First-principles data

Task: estimate the HISS result for RbS$_{2}$Tb (space group R$\bar{3}$m).
Answer: theoretical band gap 3.7 eV

Task: estimate the r2SCAN+rVV10 result for Fe$_{2}$InNiPt$_{4}$ (space group Fmmm).
Answer: net magnetic moment 1.0 μB per atom

Task: estimate the r2SCAN result for Sb substituting for Bi in NiPtBi2O8 (space group P2/m) (1 in 4).
Answer: lattice constant a 4.643 Å, lattice constant b 6.544 Å, lattice constant c 4.668 Å, mean distance from the doped site to its 6 nearest neighbours 2.016 Å and change in volume per atom -2.170 %

Q: What does r2SCAN give for a neutral V$_{Hf}$ center (14-fold site) in Hf$_{4}$O (space group R$\bar{3}$) (30-atom cell, O-rich)?
A: The formation energy is 1.4 eV.

Q: What does r2SCAN+SOC give for Sn2SiGe3 (space group Pmm2)?
A: The density of states within about 0.4 eV of the Fermi level is 0.068 states/eV per atom.

Q: What does r2SCAN+D3(BJ) give for a sheet of Ti2VSe6 (space group C2/m) (2 layers)?
A: The net magnetic moment is 0.2 μB per atom.

Q: What does PBEsol give for a (11-20) film of CrLiSe$_{2}$ (about 7 Å thick ({110} on the underlying cubic axes), with Cu for the outermost Li)?
A: The density of states within about 0.2 eV of the Fermi level is 0.297 states/eV per atom, the spin polarisation near the Fermi level is 100 % and the largest spin moment on one atom is 2.993 μB.

Task: estimate the HSE06 result for an As$_{Sn}$ center (site 3 of 4) in AuNiSn$_{6}$ (space group C2/m) (1 in 24).
Answer: density of states within about 0.4 eV of the Fermi level 0.392 states/eV per atom

Q: What does optPBE-vdW give for a neutral V$_{P}$ center in BaP$_{2}$Pt (space group P2/m) (32-atom cell)?
A: The density of states within about 0.4 eV of the Fermi level is 0.193 states/eV per atom.

Task: estimate the LDA result for Au substituting for Ni in RuPt2NiAl4 (space group I4/mmm) (1 in 4) (remark: doubtful: it includes the strain energy of another functional's geometry).
Answer: substitution energy 0.7 eV

Q: What does PBEsol give for ordered Cs$_{0.5}$Rb$_{0.5}$LiCdTe$_{2}$ (space group C222)?
A: The static dielectric constant is 11.

Q: What does PBEsol give for a neutral Hf$_{i}$ center in C$_{3}$Hf$_{2}$Nb$_{2}$ (space group P$\bar{1}$) (35-atom cell)?
A: The density of states within about 0.4 eV of the Fermi level is 0.349 states/eV per atom.

Task: estimate the r2SCAN result for a sheet of CoI$_{3}$ (space group R$\bar{3}$) (1 layer).
Answer: electron affinity 4.6 eV

Task: estimate the HSE06 result for a (11$\bar{2}$0)-oriented AlInO$_{3}$ surface (space group R3c) (10.3 Å film).
Answer: theoretical band gap 3.5 eV

Q: What does OFR2 give for a neutral C$_{Si}$ center (site 3 of 3) in C$_{3}$Si$_{2}$Zr (space group Pmm2) (24-atom cell)?
A: The theoretical gap between filled and empty levels is 0.000 eV.

Q: What does SevenNet-0 (machine-learned potential) give for Au5Ni4 (space group I4/mmm) (remark: doubtful: it relaxed to a cell whose proportions differ from the given one's by over 8%)?
A: The formation energy is 0.1 eV per atom.

Q: What does r2SCAN give for a (101)-oriented GaPt$_{5}$Zn$_{4}$ surface (space group P4/mmm) (8.4 Å film)?
A: The mean distance to the nearest neighbour is 2.561 Å, the distance between the film's outermost nuclei is 7.814 Å and the shortest distance between two atoms is 2.484 Å.

Task: estimate the PBEsol result for a neutral W$_{Rh}$ center (next to 10 Rh and 2 W) in Rh$_{5}$W (space group P$\bar{6}$2m) (36-atom cell).
Answer: density of states within about 0.4 eV of the Fermi level 0.965 states/eV per atom

Q: What does PBEsol give for the (010) surface of FeRhS4 (space group P21/c) (5.5 Å film)?
A: The work function is 4.8 eV.

Task: estimate the PBEsol result for a neutral In$_{Au}$ center (site 3 of 7) in Au$_{12}$CuIn$_{3}$ (space group Amm2) (32-atom cell, from the pure elements).
Answer: formation energy -0.3 eV

Task: estimate the HSE06 result for a (110)-oriented Al$_{5}$CuIrNi$_{3}$ surface (space group P4mm) (8.2 Å film) (remark: doubtful: it includes the strain energy of another functional's geometry).
Answer: surface energy 1.7 J/m²

Q: What does r2SCAN give for a S$_{O}$ center in Ba$_{2}$O$_{6}$SnTi (space group Fm$\bar{3}$m) (1 in 24)?
A: The mean distance from the doped site to its 2 nearest neighbours is 2.296 Å and the change in volume per atom is 3.432 %.

Q: What does MGGAC give for CsKTe3 (space group Cmc21)?
A: The theoretical band gap is 1.4 eV.

Q: What does HSE06 give for Ag substituting for Zn in AuCu2Zn (space group Pmm2) (1 in 8)?
A: The density of states within about 0.4 eV of the Fermi level is 0.234 states/eV per atom.